Compound & Space group & Case & experiment & Theory & Energy of formation [eV/atom] \\
\hline
C$_{3}$Sb$_{4}$ & R-3m & - & - & r2SCAN+rVV10 & 0.05 \\
SnSb2O7 & Pnna & - & - & r2SCAN+rVV10 & -1.58 \\
PrVO4 & I41/amd & - & - & HSE06 & -3.10 \\
ordered K$_{0.25}$Na$_{0.75}$CrTe$_{2}$ & R-3m & - & - & r2SCAN+rVV10 & -0.72 \\
V4Pd5Cu & P4/m & - & - & r2SCAN & -0.21 \\
HfO(C2O4) & Pnma & - & - & r2SCAN+rVV10 & -2.14 \\
Ba$_{2}$MoN$_{2}$ & P-1 & - & - & r2SCAN & -0.75 \\
Ba2MoSnAs4 & P-1 & - & - & r2SCAN & -0.71 \\
Cu2MoO3 & P4mm & - & - & r2SCAN & -1.33 \\
Mn$_{6}$CoIr & I4/mmm & - & - & r2SCAN & -0.22 \\
Co$_{3}$WN$_{5}$ & P31m & - & - & r2SCAN & 0.11 \\
AlB2-type CrB$_{2}$ & - & - & formation enthalpy -130 kJ/mol, or -0.449 eV/atom (298 K) & PBEsol & -0.38 \\
Mo$_{3}$GaC$_{2}$ & P6$_{3}$/mmc & without spin polarization & - & r2SCAN & -0.05 \\
Fr2CuAlF6 & C2/m & - & - & HSEsol & -2.89 \\
CaCoCrVSe6 & Cm & - & - & r2SCAN & -0.96 \\
BeCdSn$_{2}$As$_{2}$ & P6$_{3}$mc & - & - & r2SCAN+rVV10 & 0.11 \\